Computed values

## bare InP(110), surface In atom (bonded to 3 P, and to Cl of the adsorbate; 0.3 Å below the adsorbate-free surface's top heavy atom) beside reacted SiHCl3 (split into Cl2HSi (on P) and Cl (on In)), coverage 0.68 per nm²
PBEsol ΔSCF on r2SCAN+rVV10 geometries results
remark: its lab check passed, but had no case like this; its calibration, in a metal, may not carry over; other products may be lower
E_B(In 3d5/2) (adsorbate-free surface E_vac = 0, calibrated to one experimental line): 449.21 eV

## Cl-Si(100) surface (2×1, 1 Cl on each dimer atom), etch step (*O)2(*SiCl)SiCl + Cl2(g) → (*O)2SiCl2 + *SiCl2 (Cl2 breaking the Si-Si dimer bond; O inserted in two of its back bonds), periodic slab with a lateral area of 1.18 nm²
transition-state theory on rev-vdW-DF2//r2SCAN+rVV10 results
remark: r2SCAN+rVV10 missed its lab check on barriers; a lower path may exist
log₁₀ of the barrier-crossing rate (s⁻¹ per free site) from the gas phase at 25 °C and 1 Torr: -6.1
log₁₀ of the barrier-crossing rate (s⁻¹ per free site) from the gas phase at 250 °C and 1 Torr: -2.5
log₁₀ of the barrier-crossing rate (s⁻¹ per free site) from the gas phase at 600 °C and 1 Torr: -0.4
log10 of the forward rate constant (s⁻¹) at 25 °C, starting from the adsorbed reactant: 1.1
log10 of the forward rate constant (s⁻¹) at 250 °C, starting from the adsorbed reactant: 5.5

## amorphous In-Ga-Zn oxide (In:Ga:Zn = 5:1:6), O atom (bonded to 1 In and 3 Zn at 1.99 to 2.38 Å), defect-free, quenched sample 7
r2SCAN results
remark: such values missed their lab check; a learned potential made the glass; the sign means little, as η is near 1
C_Q (e²qQ/h) of ¹⁷O: -3.54 MHz
quadrupole asymmetry parameter η: 0.99

## one Cl atom on free-standing monolayer 1H-WS2 with two S vacancies, one in each face and as close as they can be, where it comes down on the surface
HSE06-D3(BJ) on r2SCAN+rVV10 geometries results
total spin magnetic moment: 1 μ_B
calculated Γ-point energy gap E_g in a supercell with 79 sheet atoms: 1.04 eV

## amorphous Si3N4 with F and NH surface densities of 4.3 and 4.3 nm⁻², respectively, etch step (*N)2SiF2 + H(g) → (*N)SiF2• + *NH (H• breaking the Si-N back bond, from the N side; once the site has reacted with 1 HF), initial-state bond distances from one Si at the site: 1.58 and 1.58 Å to F, 1.72 and 1.74 Å to N, with the 1.74 Å bond breaking, surface cell of 1.16 nm²
RPBE//r2SCAN+rVV10 results
remark: not checked against measurements; its edge-sharing tetrahedra may be unusually reactive; one patch of a glass that a learned potential made; one site of one small amorphous model; the surface is metastable, as it has a lower form
energy change on forming the product from the separated reactants: -0.55 eV

## diamond (carbon), boron-magnesium pair (B(C)–Mg(C)), charge +1, spin 1, about C3v symmetry, nucleus: B with 3 C at 1.53 Å and 1 Mg at 1.87 Å, part of the defect, 3.26 Å from the atom with the most spin
PBEsol on HSE06 geometries results
isotropic ¹¹B hyperfine coupling constant: -3.76 MHz
b(¹¹B) (A∥ = a + 2b): 0.09 MHz
nuclear quadrupole coupling constant of ¹¹B: 4.45 MHz
atomic spin population (Voronoi partitioning): 0.001 electrons

## reaction CH* → C* + H* on Al-terminated Al3Ti(110) precovered with 10.7 C per nm², simulation cell of 1.4 nm² in the surface plane
RPBE//rev-vdW-DF2 results
remark: the surface itself rearranges; the layer rearranges into a lower form than its reference; an adsorbed state may be short-lived; the layer has a lower arrangement that the search missed; counts from the reactant's rearranged layer; may include a further rebuilding of the surface
energy barrier for the surface reaction from the adsorbed initial state: 1.39 eV

## gas-phase dissociative electron attachment e⁻ + MgCpCl → MgCp + Cl⁻
B2GP-PLYP-D3(BJ)//ωB97X-D3(BJ) results
remark: not checked against measurements
reaction threshold energy from thermochemistry at 0 K: 1.33 eV

## 4H-SiC:Tl (P63mc, 1.56% of C sites, [Tl] = 7.6×10²⁰ cm⁻³), charge-neutral periodic doping, hexagonal site bonded to 4 silicon atoms, cell fixed to the undoped r2SCAN lattice, dopant site symmetry 3m, no spin-orbit interaction
HSE06 on r2SCAN geometries results
remark: not checked against measurements; another form is close in energy, and other methods may prefer it
calculated average energy above E_v of the dopant-induced gap band in the majority-spin channel: 1.42 eV
calculated lowest energy of the dopant-induced majority-spin band in the gap, referenced to the top of the valence band: 1.20 eV
calculated upper edge of the majority-spin impurity band in the gap, measured from the valence band maximum: 1.73 eV
degree of filling of the spin-majority impurity band in the forbidden gap: 100 %
degree of localisation on Tl of the majority-spin impurity band in the gap: 31 %
degree of localisation of the majority-spin in-gap impurity band on the atoms neighbouring Tl: 25 %

## fluorinated monoclinic HfO2(-111) at a coverage of 18.3 F nm⁻², one impact of a neutral 5 eV Cl atom, perpendicular incidence, target point 0.1 Å from the highest Hf, line 0.54 Å from F lying 1.8 Å above the top and 0.10 Å from Hf lying at the top, substrate at 0 K, depth zero at the host's highest atom and negative above it
r2SCAN molecular dynamics results
remark: the total energy wasn't well conserved; one trajectory, not a mean
E_k(slab) after 104.8 fs: 1.26 eV
E_k(slab) after 140.8 fs: 1.69 eV
E_k(slab) after 249.6 fs: 1.92 eV
E_k(slab) after 363.6 fs: 1.72 eV
E_k(slab) after 441.6 fs: 1.76 eV
E_k(slab) after 567.6 fs: 1.39 eV

## OH-terminated α-Al2O3(0001) with a bridging-OH coverage of 15.3 per nm², reaction O-H* + FeCp2 → O-Fe(C5H5)* + CpH (first ligand exchange), 1.37 nm² slab cell
rev-vdW-DF2//r2SCAN+rVV10 results
remark: r2SCAN+rVV10 missed its lab check on barriers; a spin crossing wasn't calculated; its electronic state is in doubt
activation energy with respect to the adsorbed reactant: 3.99 eV
ΔE‡ measured from the infinitely separated reactants: 3.34 eV
activation energy of the reverse reaction starting from the adsorbed products: 1.55 eV
overall barrier height, largest energy difference between any state and a later, higher one, counting desorption: 3.99 eV

## HZO (HfZrO4) (space group Pc, monoclinic), lanthanum-tantalum pair (La(Zr)–Ta(Hf)), polar orthorhombic phase, Hf and Zr in alternate (001) planes, charge +1, spin 1/2, about C1 symmetry, nucleus: Hf with 7 O at 2.01 to 2.33 Å, 2.08 Å from the atom with the most spin
DD-PBE0 on HSE06 geometries results
remark: a lower, rearranged state exists; the isotropic part lacks core polarization
¹⁷⁷Hf Fermi contact hyperfine interaction: -23.3 MHz
axial part (A∥ − A_iso)/2 of the ¹⁷⁷Hf hyperfine tensor: -0.98 MHz

## bare tetragonal SrTiO3(001), SrO-ended, ordered monolayer of the alcohol C12H26O (R-OH → RO* + H*, R = dodecyl, H* on a surface anion), coverage 3.3 molecules nm⁻², 1 per surface cell
rev-vdW-DF2 results
remark: this kind of calculation missed its lab check; such tilts were far too large
inclination of the molecular tails to the surface normal: 55 degrees

## the reaction MoO2(acac)2* → MoO2(acac)* + acac* on Mo(110) precovered with 24.0 B per nm², 1.75 nm² cell, acac: acetylacetonate
rev-vdW-DF2 results
remark: the search may have missed a lower arrangement of the layer; the saddle is mainly another motion than the bond's breaking
Mo-O separation at the saddle point for the dissociating bond: 2.28 Å
absolute value of the transition-state imaginary frequency, frozen slab: 68 cm-1
Q_ads^TS (Bader, net): -0.76 e
ΔZPE‡ (forward): -0.03 eV

## a vacancy of O at the 180° domain wall on (010) in polar orthorhombic (Pca21) ZrO2, with the tetragonal pattern kept and the polar layers in register, charge 0, defect at (0.25, 0.25, 0.25) of the non-polar parent's cell, 4-fold O site, one defect per 54 Å² of wall, wall moving with oxygen staying in its cation tetrahedron
r2SCAN on r2SCAN+rVV10 geometries results
remark: not checked against measurements
energy barrier for the DW to step through the point defect, easy direction of motion: 0.137 eV
activation energy for the domain wall to step through the defect (harder direction): 0.137 eV
overall barrier to wall passage through the defect, lower-barrier direction: 0.168 eV
highest overall energy barrier for domain-wall motion past the defect in the harder direction: 0.170 eV
activation energy for motion of an equal area of pristine domain wall: 0.056 eV

## gaseous Ru(allyl)I(CO), name: (allyl)(carbonyl)iodoruthenium
binary-encounter-Bethe (BEB) theory on G0W0 levels//ωB97X-D3(BJ) results
remark: not checked against measurements
σ_ion (total, electron impact, 70 eV): 22.6 Å²
σ_ion (total, electron impact, 100 eV): 21.7 Å²
σ_ion (total, electron impact, 200 eV): 17.1 Å²
σ_ion (total, electron impact, 500 eV): 10.0 Å²
σ_ion (total, electron impact, 1000 eV): 6.06 Å²

## the gas-phase protolysis SiF4 + H2O2 → SiF3OOH + HF
ωB97X-D3(BJ) results
Si–O internuclear separation for the new bond in the first-listed product: 1.64 Å
first-product Mayer bond order for the newly created Si–O bond: 1.27
Hirshfeld charge of Si in the first product: 0.64 e
length of the newly formed H–F bond in the second product: 0.93 Å
Mayer's bond order for the new hydrogen-fluorine bond in the second-listed product: 0.97

## aqueous oxidation of the Si-As bond of SiH2(OH)-AsH2 (a cluster model of arsenic-doped silicon) by peracetic acid, 1 M etchant, 3 extra explicit solvent waters, competing path to the lowest found, oxidation in multiple steps
LC-ωPBE-D3(BJ)/SMD//B3LYP-D4 results
remark: this method missed its lab check
maximum Gibbs energy rise from the reactants or any minimum to a later transition state at 25 °C: 111.8 kJ mol⁻¹

## bare Nb(110) surface, Cl atom (in Cl4Mo; bonded to Mo, and to 3 Nb of the surface; one of 4 alike) of the adsorbed product of the step MoCl5 → MoCl4* + Cl*, areal coverage of 0.81 per square nanometer
r2SCAN ΔSCF on r2SCAN+rVV10 geometries results
remark: not checked against measurements; the product may have lower forms
BE(Cl 2p3/2) + Φ(adsorbate-free surface) − BE(Cl 2p3/2, Cl bonded to H in HCl gas): -2.82 eV
Cl 2p3/2 BE shift, initial-state part (adsorbate-free surface WF added, reference: Cl bonded to H in gas-phase HCl): 1.46 eV
Cl 2p3/2 BE shift due to final-state effects, referenced to Cl bound to H in HCl vapor (WF of the adsorbate-free surface added to the BE): -4.28 eV

## amorphous Ta2O5 surface with an OH density of 4.7 nm⁻², reaction O-H* + O-HfCl3* → (O)2HfCl2* + HCl (later ligand exchange; following O-H* + HfCl4 → O-HfCl3* + HCl; the grafted Hf is bonded to two O and one OH of the surface), 1.27 nm² slab cell
rev-vdW-DF2//r2SCAN+rVV10 results
remark: r2SCAN+rVV10 missed its lab check on barriers; may be largely strain; one patch of a glass that a learned potential made
forward reaction barrier, E_a,fwd: 0.88 eV
E_a,rev (from an intermediate): 0.21 eV
overall barrier height, largest energy difference between any state and a later, higher one, counting desorption: 0.96 eV

## intermediate 2 of the aqueous Si(NH2)2(OH)-NHSiH3 + HF2⁻ reaction (silicon nitride cluster model, Si–N cleavage), 4 further explicit waters, etchant at 1 mol/L, associative path; at this point: adduct
ωB97M-V/SMD//B3LYP-D4 results
Wiberg bond order between the central Si and the leaving N: 0.44
IAO charge on the central Si atom: 1.83 e
IAO charge on the leaving N: -0.97 e
Si-F Wiberg bond order (new bond): 0.50

## Ge in place of one Co atom 3.8 Å below the Co/Si-terminated CoSi2(110) surface
r2SCAN+rVV10 on rescaled rev-vdW-DF2 geometries results
remark: the same calculation in rev-vdW-DF2 missed its lab check on pure metals
Ge_Co defect formation energy (μ_Ge from solid Ge, μ_Co from ferromagnetic bulk Co): 2.37 eV

## amorphous InGaZnO4 loaded with 7.7 nm⁻² HCl, starting from the bare surface, recoil ejection of ZnCl from the surface, collective outward-normal kick to ZnCl including bridging ligands, 1 Zn-O, 2 Zn-Cl and 1 Cl-Zn surface bonds, Zn 0.91 Å below the highest atom, 1.16 nm² cell, 0 K
r2SCAN molecular dynamics results
remark: not checked against measurements; may be off, as the trajectory didn't conserve energy well; a learned potential made the glass; the threshold for a recoil of one of its atoms alone could be quite different
E_th for ejection of Zn as ZnCl2: 5.07 eV

## low quartz (silica), silver substituting for silicon, overall spin moment 1 μB when the defect charge is -2, 0 μB when it is -3, metastable arrangement when it is -2
HSE06 results
remark: an unsure charge correction; such energies were too low in their lab check
vertical luminescence energy for conduction-band electron capture, initial defect charge -2: 0.48 eV
vertical defect-to-conduction-band transition energy, initial charge -3: 3.42 eV
vertical emission energy for radiative capture of a hole by the defect in charge state -3: 4.40 eV
vertical optical transition energy for hole ionization at q = -2: 7.34 eV